Computed values

According to r2SCAN+rVV10, an inhibitor layer of C6H6 (bound by C6H6 → C6H5* + ½ H2) on bare W(110) (1.48 nm² cell, 0.7 molecules per nm²) has an average carbon–tungsten distance for the bonds that attach the adsorbate to the surface of 2.36 Å, a mean Bader charge of the largest adsorbed fragment of a molecule of -1.25 e and a μ_cell(inhibited) − μ_cell(uninhibited), positive for the positive end outward of 0.42 e Å.